{"compound": "2H-CuAlO₂", "space_group": "No. 194", "system": "Sc(Cu), 1/8 substitution", "method": "optB88-vdW", "remark": "doubtful: it includes the strain energy of another functional's geometry", "substitutional energy [eV]": -1.41}
{"compound": "PtAu₃In₂ intermetallic", "space_group": "No. 12", "system": "(100) facet, 6.3 Å thick film", "method": "GGA-PBEsol", "work function Φ [eV]": 4.52}
{"compound": "InWO₄F", "space_group": "No. 12", "system": "P(O) (site 1 of 3), 1/16 substitution", "method": "GGA-PBEsol", "total magnetic moment per cell [Bohr magnetons]": 1, "maximum site-projected spin moment [Bohr magnetons]": 0.436}
{"compound": "TiNb₃ intermetallic", "space_group": "No. 225", "system": "neutral Vac(Nb) (next to 4 Nb and 4 Ti), Ti-rich environment, 32 atoms per supercell", "method": "PET-MAD-S 1.6 (machine-learned potential)", "defect formation enthalpy ΔHf [eV]": 2.29}
{"compound": "NaLiTe", "space_group": "P4/nmm", "system": "(100) surface, 6.7 Å film", "method": "r²SCAN", "calculated lowest direct bandgap [eV]": 2.266}
{"compound": "La8RuIrPt2", "space_group": "P2/m", "system": "neutral Ru interstitial, 24-atom cell", "method": "vdW-DF-cx", "DOS near EF (about ±0.4 eV) [states/eV per atom]": 0.880}
{"compound": "USbTe (100)", "space_group": "No. 129", "system": "6.4 Å thick film", "method": "HSE", "remark": "doubtful: it includes the strain energy of another functional's geometry", "E_surf [J/m^2]": 0.82}
{"compound": "lanthanum nickel indium germanide (La₃NiIn₃Ge₂)", "space_group": "No. 189", "method": "optPBE-vdW", "DOS near EF (about ±0.2 eV) [states/eV per atom]": 0.590}
{"compound": "nickel silver zinc antimonide (Ni₁₁AgZnSb₃)", "space_group": "No. 99", "method": "r²SCAN", "a [angstrom]": 3.800, "c-axis lattice parameter [angstrom]": 14.05}
{"compound": "TiHf₆Zr₂ intermetallic", "space_group": "No. 38", "method": "PET-OMAD-S (machine-learned potential)", "V/N [A^3/atom]": 21.1}
{"compound": "Zr₂RhAu₆ intermetallic", "space_group": "No. 12", "system": "(010) facet, 3.8 Å thick film", "method": "GGA-PBEsol", "work function Φ [eV]": 4.79}
{"compound": "ZrCu₄Al₈ intermetallic", "space_group": "No. 12", "system": "Cd(Al) (12-fold site), 1/16 substitution", "method": "HSE", "remark": "doubtful: it includes the strain energy of another functional's geometry", "substitutional energy [eV]": 0.49}
{"compound": "ZrNi₅Zn₇ intermetallic", "space_group": "No. 5", "system": "neutral Zn(Ni) (11-fold site), supercell of 26 atoms", "method": "r²SCAN", "DOS near EF (about ±0.4 eV) [states/eV per atom]": 0.528}
{"compound": "ordered Cs₀.₅Rb₀.₅NpCuS₃", "space_group": "No. 38", "method": "HISS", "maximum site-projected spin moment [Bohr magnetons]": 2.898}
{"compound": "barium zirconium chromium oxide (Ba₃ZrCr₂O₉)", "space_group": "No. 164", "method": "r²SCAN", "a [angstrom]": 5.658, "c-axis lattice parameter [angstrom]": 6.944}
{"compound": "Ti₄N₂PSb", "space_group": "No. 187", "system": "Se(P), 1/4 substitution", "method": "DFT-LDA", "remark": "doubtful: it includes the strain energy of another functional's geometry", "substitutional energy [eV]": -0.05}